DFT results

Calculations on a Ga atom (bonded to 5 O; 3.70 Å from the defect) at an O vacancy holding one H (charge -1; as H on metal; the missing O was bonded to 2 Ga and 1 Zn; nearest metals Ga at 1.6 Å, Ga at 1.6 Å, Zn at 2.3 Å, Ga at 2.9 Å and Ga at 3.1 Å) in amorphous Ga-Zn oxide (Ga:Zn = 5:1) with LAK on r2SCAN geometries (remark: such values missed their lab check; a learned potential made the glass; metals trap two of the electrons; the sign means little, as η is near 1) yield a ⁷¹Ga quadrupolar coupling constant C_Q of -9.1 MHz.

With DFT-r2SCAN, we obtain for an O atom (bonded to 1 In and 2 Zn; 1.55 Å from the defect) at interstitial H (charge -1; as a hydroxyl; nearest metals Zn at 2.4 Å, Zn at 2.6 Å, Zn at 2.7 Å, Zn at 2.9 Å and Zn at 3.0 Å) in a-In-Zn-O (cation ratio In:Zn = 1:5) (remark: such values missed their lab check; a learned potential made the glass; it may ionize in a larger cell; metals trap two of the electrons, and in HSE06 such forms are almost never as stable as charge +1) a nuclear quadrupole coupling constant C_Q of ¹⁷O of 2.95 MHz and an asymmetry parameter of the nuclear quadrupole interaction of 0.66.

With DFT-PBEsol, we obtain for the band of the rock of NH2 bonded to Hf and Si (mixed with the twist of NH2 bonded to Hf and Si; one mode per cell) at the reacting site after the step N-H* + Hf(NEtMe)4 → N-Hf(NEtMe)3* + HNEtMe on Si(100)-(2×1), with one NH2 and one H on each dimer, and every NH2 on the same side of the row (1.2 nm² cell) (remark: not checked against measurements; the product may have lower forms; rough, from few k-points) an I$_{IR}$ per cell (in-plane, x + y) of 59 km/mol.

With PBEsol ΔSCF on r2SCAN+rVV10 geometries, we obtain for an F atom (in a molecule with no bond to the surface; bonded to C; F-C 1.35 Å; one of 2 alike) of intact adsorbed hexafluorobutadiene on am-Al$_2$O$_3$ with a surface OH concentration of 7.2 per nm² (coverage = 0.90/nm2) (remark: its lab check passed, but had no case like this; one small patch, and a learned potential made the glass; the surface is metastable, as it has a lower form) a F 1s BE (vs. E$_{vac}$ of the adsorbate-free surface, one-point calibration to experiment) of 692.40 eV.

With r2SCAN on r2SCAN+rVV10 geometries, we obtain for a surface W atom (bonded to 10 W, and to N of the adsorbate; 0.2 Å above the adsorbate-free surface's top heavy atom; one of 3 alike) beside intact adsorbed Ti(NMe2)4 on uncovered (110) face of tungsten (coverage = 0.88/nm2) (remark: at best metastable, as a reacted form is lower) a ground-state Bader charge of W of 0.22 e, a final-state partial charge on W from Bader analysis, including the charge of the core hole of -0.39 e and a full span of initial-state W 4f7/2 XPS shifts within the set of like atoms (highest − lowest) of 0.14 eV.

With HSE06 on r2SCAN geometries, we obtain for an added Ru atom in a-As$_2$Se$_3$ (charge +2, Fermi level at the gap centre, ⟨lowest-energy site⟩ averaged over the simulation cells) (remark: not checked against measurements; a learned potential made the glass; the guest binds to a flaw of the glass in some cells) a solution energy referenced to the isolated Ru atom of -5.06 eV.

Calculations on the (Mg$_{\mathrm{Al}}$ + Mg$_{\mathrm{Al}}$) complex in wurtzite AlN (P6$_3$mc) (charge -1, spin 1/2, about Cs symmetry, nucleus: Al with 4 N at 1.86 to 1.89 Å, 1.86 Å from the atom with the most spin, mean of 2 alike) with r2SCAN on HSE06 geometries (remark: the isotropic part lacks core polarization) yield a ²⁷Al Fermi contact coupling A$_{iso}$ of -24.8 MHz and an axial part b of the aluminum-27 hyperfine interaction (A∥ = A$_{iso}$ + 2b) of 0.50 MHz.

Calculations on an O atom (neighbours Ga at 1.83 Å (which has 3 O), Ga at 1.86 Å (5 O), Zn at 1.99 Å (5 O); 2.77 Å from the defect) at an O vacancy with one H 2.5 Å away (charge 0; as H on metal; the missing O was bonded to 1 Ga and 2 Zn; the metals nearest to the vacant site are Ga at 1.7 Å, Zn at 1.8 Å, Zn at 2.2 Å, Ga at 3.5 Å and Zn at 3.6 Å) in low-density amorphous structure of InGaZnO$_4$ at 5.24 grams per cubic centimetre with HSE06 on r2SCAN geometries (remark: a learned potential made the glass; this form is never the stable one in HSE06) yield a l = 0 component of the spin population in the atom's PAW augmentation sphere of 0.005 electrons and a p contribution to the atom's net spin in its projector augmented-wave (PAW) sphere of 0.057 electrons.

With DFT-r2SCAN, we obtain for the (Te$_{\mathrm{As}}$ + V$_{\mathrm{As}}$) complex in CuAu-I ordered In$_{0.5}$Ga$_{0.5}$As (P$\bar{4}$m2) ((001) layers occupied alternately by In and Ga (in practice a mostly random solid solution), charge q = 0) a Bader partial charge q on one gallium atom lying 4.0 Å from the defect center of 0.66 e, a Bader partial charge q on one arsenic atom lying 4.5 Å from the defect center of -0.69 e, a Bader partial charge q on one indium atom lying 4.6 Å from the defect center of 0.69 e, a Bader partial charge q on one indium atom lying 4.7 Å from the defect center of 0.71 e, a Bader partial charge q on one gallium atom lying 4.7 Å from the defect center of 0.65 e and a Bader partial charge q on one arsenic atom lying 4.9 Å from the defect center of -0.70 e.

With rev-vdW-DF2//r2SCAN+rVV10, we obtain for WF$_6$/fluorinated MgO(111), 13.1 nm⁻² bridging F (molecular adsorption, coverage 1.09 nm⁻²) (remark: not checked against measurements) a binding energy to the surface (negative if bound) of -0.18 eV.

Calculations on an interstitial O defect in the near-interface region of an amorphous HfO$_2$/monolayer MoS$_2$ stack (0.2 Å into the monolayer MoS2 from interface 2, bonded to 1 Hf + 1 S at charge 0, bonded to 1 H + 2 Hf at charge -2) with r2SCAN+rVV10 (remark: one site in one model; one charge is only metastable; the same calculation in HSE06 missed its lab check) yield a defect level (0/-1) above the valence band edge of monolayer MoS$_2$ of 1.82 eV.

With DFT-HSE06, we obtain for the (Mg$_{\mathrm{Hf}}$ + Li$_{\mathrm{i}}$) complex in monoclinic HfO$_2$ (charge 0, spin 1/2, about C1 symmetry, nucleus: Mg with 6 O at 2.01 to 2.27 Å and 1 Li at 2.35 Å, part of the defect, 2.26 Å from the atom with the most spin) (remark: this charge is never the stable one) a ²⁵Mg quadrupolar coupling constant C$_Q$ of 6.98 MHz, a nuclear quadrupole coupling asymmetry η of 0.34, an atomic spin population (Voronoi partitioning) of -0.004 electrons, a local s-channel spin population (PAW-sphere projection) of -0.001 electrons and a l = 1 component of the spin population in the atom's PAW sphere of -0.001 electrons.

Calculations on the reaction SiClI2* → SiI2* + Cl* on Ni/Si-terminated NiSi(010) (axes b < a < c) with optB88-vdW//rev-vdW-DF2 (remark: not checked against measurements) yield a ΔE$_r$ (each adsorbed species calculated separately) of -0.75 eV.

Calculations on the Ag$_{\mathrm{i}}$ defect in alpha-quartz GeO$_2$ with r2SCAN with HSE06 band edges (remark: a lower state may be missing; an unsure finite-size correction; such peaks were too low in GaN) yield a luminescence peak if a centre of charge +2 captures an electron radiatively of 3.35 eV.

With optB88-vdW//rev-vdW-DF2, we obtain for CH$_2$CHCH$_2$ adlayer on the Al-terminated Ni$_2$Al$_3$ (10$\bar{1}$1) facet (A = 1.21 nm²) (remark: not checked against measurements) an integral formation energy per adsorbate at 6.6 nm⁻², CH$_4$(g)/H$_2$(g) references of 2.76 eV and an integral formation energy per adsorbate at 7.4 nm⁻², CH$_4$(g)/H$_2$(g) references of 2.92 eV.

With LAK on r2SCAN geometries, we obtain for heavily doped GaAs (F-43m) with 1.56% substitution of Ga by Ca ([Ca] = 3.4×10²⁰ cm⁻³) (neutral dopants arranged periodically, fixed undoped r2SCAN cell, without spin-orbit interaction) (remark: not checked against measurements) a theoretical intrinsic band gap of the host material of 1.416 eV.

Calculations on tungsten as a solute on the (0001) face of Ru (P6$_3$/mmc) ((01$\bar{1}$9) vicinal surface, no reconstruction, A/B step alternation, avg. terrace width 10.5 Å, B step (close-packed edge, triangular microfacet), 1 W per 8.1 Å of step length, W terrace adatom (fcc site)) with DFT-PBEsol yield a local magnetic moment on W of 0.0 Bohr magnetons.

With DFT-r2SCAN, we obtain for an O atom (bonded to 3 In and 1 Zn at 1.97 to 2.23 Å) in a-In-Zn-O (cation ratio In:Zn = 2:1) (defect-free, melt-quenched sample 3) (remark: such values missed their lab check; a learned potential made the glass; the sign means little, as η is near 1) a nuclear quadrupole coupling constant C_Q of ¹⁷O of 2.22 MHz and an asymmetry parameter of the nuclear quadrupole interaction of 0.90.

With harmonic transition-state theory on rev-vdW-DF2, we obtain for the surface reaction CH$_3$N(CH$_3$)CH$_2$CHN(CH$_3$)CH$_3$_ads → CH$_3$N(CH$_3$)CH$_2$CH_ads + N(CH$_3$)$_2$_ads on NiAl(100), Al termination (remark: this method missed its lab check on barriers) a log10 k$_{fwd}$ (s⁻¹) at 200 °C of 6.4, a log10 k$_{fwd}$ (s⁻¹) at 300 °C of 7.8, a log10 k$_{fwd}$ (s⁻¹) at 400 °C of 8.7 and a log10(k$_{rev}$/s⁻¹) at 300 °C, per site at unit coverages of -6.1.

With RPBE, we obtain for substitutional Cu on an Mo site at the coincidence interface between tetragonal MoSi$_2$(110) and N-terminated hexagonal wurtzite AlN(000$\bar{1}$) (areal solute density 1/0.71 nm⁻², commensurate 4:9 surface cells, θ = 0.1°, ε(AlN) = -2.8%, -3.1%) (remark: the same calculation in r2SCAN missed its lab check; an idealized interface, with no sites tried inside the AlN; may depend strongly on the coverage; the conductor would break within itself first; the fracture surfaces are metastable; includes a transfer of charge that parted faces wouldn't have) a ΔW$_{sep}$ per solute atom (Rice-Wang), solute on the AlN fracture surface, negative for embrittlement of -1.87 eV.

With RPBE ΔSCF on r2SCAN+rVV10 geometries, we obtain for an O atom (in CO; bonded to C; one of 2 alike) of the adsorbed product of the step Co(C5H5)(CO)* → Co(C5H5)* + CO* (earlier: CoCp(CO)2 dissociates at its bond to CO) on uncovered (111) face of platinum (coverage = 0.94/nm2) (remark: not checked against measurements; the program warned about the relaxation's electronic state; the product may have lower forms) a ΔE$_B$(O 1s) + Φ(adsorbate-free surface), relative to gaseous (C5H5)Co(CO)2, O bonded to C of -2.92 eV.

With r2SCAN ΔSCF on r2SCAN+rVV10 geometries, we obtain for a C atom (in C5H13AlO; bonded to 3 H and Al; one of 2 alike) of reacted AlMe2(OiPr) (inserted into a surface Ge-Si bond) on Si$_{0.5}$Ge$_{0.5}$(100)-2×1 with 1 ML of H (one on every dimer atom) (coverage = 0.82/nm2) (remark: not checked against measurements; one random arrangement of the alloy; other products may be lower) an initial-state part of the C 1s shift (relative to C bonded to 3 H and Al in gaseous AlMe2(OiPr)) of -0.03 eV.

With PBEsol on HSE06 geometries, we obtain for the (O$_{\mathrm{As}}$ + Se$_{\mathrm{As}}$) complex in zinc-blende GaAs (F$\bar{4}$3m) (charge +1, spin 1/2, about Cs symmetry, nucleus: As with 4 Ga at 2.45 to 2.47 Å, 10.24 Å from the atom with the most spin) (remark: this charge is never the stable one; the isotropic part lacks core polarization; in a test radical the isotropic part was over 25% off the all-electron value) a ⁷⁵As isotropic hyperfine coupling constant a$_{iso}$ of 12.3 MHz and a b(⁷⁵As) (anisotropic hf term, A∥ = a + 2b) of 2.28 MHz.

Calculations on the transition state of the gas-phase oxidative addition Rh(hfac)(CO) + HCl → RhH(hfac)Cl(CO) (singlet path, step 2 of 2; hfac: hexafluoroacetylacetonate) with ωB97X-D3(BJ) yield a Cl–H distance (bond broken in the reaction) of 1.55 Å, a Mayer bond order of the reaction's scissile Cl–H bond of 0.51, a rhodium–chlorine distance for the bond that the reaction forms of 2.34 Å, a Mayer bond order of the Rh–Cl bond formed in the reaction of 0.68, a rhodium–hydrogen distance for the bond that the reaction forms of 1.64 Å and a Mayer bond order of the Rh–H bond formed in the reaction of 0.52.